Computed values

Crystal & Space group & Case & Functional & Remark & Result \\
\hline
CuAl & C2/m & Ru substitutional on Al, the 2d Al site, cell with β = 125° & RPBE & not checked against measurements & defect formation energy relative to the lowest-energy Ru site at the Cu-rich limit where a native defect becomes spontaneous 1.26 eV; defect formation energy relative to the lowest-energy Ru site at the Al-rich limit where a native defect becomes spontaneous 2.05 eV; formation energy above that of the most favorable Ru site, for chemical potentials at the middle of their allowed range 1.65 eV \\
Mo$_{3}$Al & Pm-3n & Ru substitutional on Mo & DFT-PBEsol & not checked against measurements & defect formation energy relative to the lowest-energy Ru site at the Mo-rich limit where a native defect becomes spontaneous 0.36 eV; defect formation energy relative to the lowest-energy Ru site at the Al-rich limit where a native defect becomes spontaneous 0.00 eV; formation energy above that of the most favorable Ru site, for chemical potentials at the middle of their allowed range 0.00 eV \\
CoSi & P2$_{1}$3 & Ru substitutional on Si & RPBE & not checked against measurements; it's magnetic in only some functionals & defect formation energy relative to the lowest-energy Ru site at the Co-rich limit where a native defect becomes spontaneous 0.76 eV; defect formation energy relative to the lowest-energy Ru site at the Si-rich limit where a native defect becomes spontaneous 4.21 eV; formation energy above that of the most favorable Ru site, for chemical potentials at the middle of their allowed range 2.49 eV \\
NiAl & Pm-3m & Ru substitutional on Ni & DFT-PBEsol & not checked against measurements & defect formation energy relative to the lowest-energy Ru site at the Ni-rich limit where a native defect becomes spontaneous 0.00 eV; defect formation energy relative to the lowest-energy Ru site at the Al-rich limit where a native defect becomes spontaneous 0.00 eV; formation energy above that of the most favorable Ru site, for chemical potentials at the middle of their allowed range 0.00 eV \\